Simulation summary

Task: estimate the rev-vdW-DF2//r²SCAN+rVV10 result for an inhibitor layer of butanethiol (bound by BuSH → C4H9S* + ½ H2) on pristine Ru(101̄0) (0.92 nm² periodic slab model) (remark: r2SCAN+rVV10 missed its lab check on layers' densities and losses; its electronic state is in doubt).
Answer: number of molecules per unit area at saturation (until sites run out or further molecules gain over 2.0 eV less than the first) 6.5 molecules per nm²

Task: estimate the optB88-vdW//r²SCAN+rVV10 result for an inhibitor layer of acetone (bound by acetone → C3H5O* + ½ H2) on clean (100)-oriented TiN surface (1.78 nm² periodic slab model) (remark: r2SCAN+rVV10 missed its lab check on layers' densities and losses).
Answer: number of molecules per unit area at saturation (until sites run out or further molecules gain over 0.5 eV less than the first) 3.4 molecules per nm²

Q: What does r²SCAN+rVV10 give for an inhibitor layer of dichlorodimethylsilane (bound by SiMe2Cl2 + H* → SiC2H6Cl* + HCl) on amorphous HfO₂ with 6.7 OH per 100 Å² of surface (1.19 nm² periodic slab model) (remark: this method missed its lab check on layers' densities and losses; one patch of a glass that a learned potential made)?
A: The number of molecules per unit area at saturation (until sites run out or further molecules gain over 1.1 eV less than the first) is 3.3 molecules per nm².

Task: estimate the optB88-vdW//r²SCAN+rVV10 result for an inhibitor layer of butanethiol (bound by BuSH → C4H9S* + ½ H2) on clean (110)-oriented NiAl surface (0.92 nm² periodic slab model) (remark: r2SCAN+rVV10 missed its lab check on layers' densities and losses).
Answer: number of molecules per unit area at saturation (until sites run out or further molecules gain over 0.9 eV less than the first) 6.5 molecules per nm²